r2SCAN + harmonic transition-state theory predicts that the SiO₂/Si(001) interface with a Si dangling bond backed by two Si and one O (model 3) (0.7 Å into the Si from interface 2, total charge -1, reaction: Si-H → H in one of that atom's back bonds) (remark: one path at one site in one model; a carrier stays in the bands, so the reacting atoms have another charge; only H's modes are counted, with one too many at the saddle; no tunnelling; the same calculation in HSE06 missed its lab check) has a kH/kD for the forward reaction at 125 °C of 1.4 and a kH/kD for the forward reaction at 400 °C of 1.2. r2SCAN + harmonic transition-state theory predicts that a Ga dangling bond back-bonded to three As atoms near the Al₂O₃/In₀.₅Ga₀.₅As(110) interface (1.2 Å into the In0.5Ga0.5As from interface 1, the upper (110) face of In0.5Ga0.5As against Al2O3, total charge +1, reaction: Ga-H + H on an anion → bare Ga + H2) (remark: one path at one site in one model; an end point may not be fully relaxed; only H's modes are counted, with one too many at the saddle; no tunnelling; not checked against measurements) has a kH/kD for the forward reaction at 125 °C of 1.9 and a kH/kD for the forward reaction at 400 °C of 1.4. r2SCAN + harmonic transition-state theory predicts that a Si dangling bond (Si_2O≡Si•) near the interface of the HfO₂/SiO₂ stack with Si(001) (model 2) (0.5 Å into the Si from interface 1, the upper (001) face of Si against SiO2, total charge -1, reaction: Si-H + H in a bond of the channel → bare Si + H2) (remark: one path at one site in one model; the bonds that change differ from those named; an end point may not be fully relaxed; the reactants have a lower arrangement; only H's modes are counted; no tunnelling; the same calculation in HSE06 missed its lab check) has a kH/kD for the forward reaction at 125 °C of 3.5 and a kH/kD for the forward reaction at 400 °C of 2.2.